Compound & Symmetry & System & Theory & Remark & Defect formation energy [eV] \\
\hline
LiSc2TaO6 & R3 & neutral Sc vacancy (site 2 of 2), 70-atom cell, from the pure elements & optB86b-vdW & doubtful: it includes the strain energy of another functional's geometry & 14.19 \\
ordered Ge$_{0.0625}$Si$_{0.9375}$ & Amm2 & neutral Si-site vacancy (site 3 of 11), 32-atom supercell, Si-rich conditions & r2SCAN & - & 3.78 \\
MgLa$_2$YO & P4/mmm & neutral Mg-site vacancy, 40-atom supercell, referenced to the pure elements & HSE06 & doubtful: it includes the strain energy of another functional's geometry & 2.16 \\
ordered Sc$_3$In$_{0.5}$Ga$_{0.5}$ & P4/mmm & neutral Sc-site vacancy (next to 4 In and 8 Sc), 32-atom supercell, referenced to the pure elements & rMS-RPBEl & doubtful: it includes the strain energy of another functional's geometry & 1.30 \\
Hf$_2$ZrTaS$_8$ & P2/m & neutral S-site vacancy (site 4 of 4), 24-atom supercell, referenced to the pure elements & r2SCAN+D3(BJ) & - & 3.46 \\
InAl$_3$P$_2$As$_2$ & P3m1 & neutral As-site vacancy (next to 4 Al), 32-atom supercell, referenced to the pure elements & LDA & doubtful: it includes the strain energy of another functional's geometry & 4.05 \\
Ca$_4$AuAg$_2$ & R$\bar{3}$m & neutral C interstitial defect, 28-atom supercell, referenced to the pure elements & vdW-DF3-opt2 & doubtful: it includes the strain energy of another functional's geometry & 1.85 \\
Ba2AgIn7 & P-4m2 & neutral In vacancy (site 3 of 5), 30-atom cell, from the pure elements & r2SCAN & - & 0.80 \\